{"compound": "AuPt2Sc", "space_group": "#123", "method": "DFT-PBEsol", "remark": "without LO-TO splitting", "ω_max(Γ) [cm^-1]": 222}
{"compound": "V4Si2CN", "space_group": "#164", "method": "DFT-PBEsol", "remark": "without LO-TO splitting", "ω_max(Γ) [cm^-1]": 697}